* AlEt3 adsorbed on fluorinated rutile SnO2(110), with 4.7 terminal F and 4.7 bridging F per nm², coverage 0.78 per nm², reacted: its Al on 2 F, rearranged, and in the adsorbate 1 Al-C bond opened and 1 C-C bond formed: r2SCAN+rVV10 (remark: not checked against measurements; electrons probably enter the slab's conduction band, so it's sensitive to the cell and method; depends on the slab's thickness; counts from the monomer, though the vapour can be largely dimers) adsorption energy of the reacted state relative to the gas-phase molecule (negative if exothermic) -4.34 eV